First-principles data

| Compound | Symmetry | Theory | Atomic volume [Å³/atom] |
|---|---|---|---|
| Sr2Bi2Te5 | P-3m1 | r2SCAN+rVV10 | 36.1 |
| Co7Al3 | C2/m | DFT (r2SCAN) | 11.4 |